First-principles data

TaPd5Al4 (space group #123), (101) facet, 8.7-Å-thick slab by r²SCAN -> work function 4.27 eV
Tl3FeCl5 (space group Fmmm), neutral Tl vacancy (9-fold site), 36-atom cell, from the pure elements by r²SCAN (remark: doubtful: this method may have relaxed the cell to another structure than the given one) -> formation energy E_f 1.08 eV
HfCuSiAs (space group #129), (100) facet, 7.2-Å-thick slab by HSE -> theoretical VBM–CBM gap 0.00 eV
SnGe5 (space group #156), neutral vacant germanium site (site 3 of 10), 48-site supercell by r²SCAN (remark: doubtful: a label or description may not fit the structure that was computed) -> mean outward relaxation of the nearest neighbours around the defect -0.614 Å
Ni5Al (space group #59), (010) facet, 11.1-Å-thick slab by r²SCAN -> DOS within ~0.2 eV of EF 0.892 states/eV per atom, spin polarisation near the Fermi level -52.15 %, maximum site-projected spin moment 0.618 Bohr magnetons
HfTaSi (space group #129), (100) facet, 7.6-Å-thick slab by PET-MAD-S 1.6 (machine-learned potential) -> γ_surf 2.52 J m⁻²
LaPd6Te2 (space group #107), (100) facet, 8.2-Å-thick slab by r2SCAN+SOC (remark: doubtful: it includes the strain energy of another functional's geometry) -> γ_surf 0.92 J m⁻²
Li4SSe (space group #123), sulfur-site nitrogen, 1 out of 4 by HSE (remark: doubtful: it includes the strain energy of another functional's geometry) -> substitution energy 5.00 eV
Pb8Se5Te3 (space group #12) by HSE -> theoretical maximum gap around the Fermi energy 0.929 eV, theoretical HOMO-LUMO gap 0.929 eV
Y2Pd6Sb3 (space group P-62m) by TM -> DOS within ~0.4 eV of EF 0.442 states/eV per atom
Pd7Te (space group #225) by HSE -> enthalpy of formation -0.25 eV atom⁻¹
Sr2Cu3InGe4 (space group #115), indium-site gallium, 1 out of 4 by GGA-PBEsol -> substitution energy -0.27 eV